a bilayer of GaSe-type GaInTe2 (Te-Ga-In-Te from the bottom) on GaSe-type GaInTe2 (Te-In-Ga-Te from the bottom) in AbbA BccB stacking (stacking sequence read from the bottom up, capital letters denote anions) was studied in HSE06 on r2SCAN+rVV10 geometries (remark: not checked against measurements), where its mean electrostatic potential at the upper layer's atoms minus the lower's equals -44.3 mV.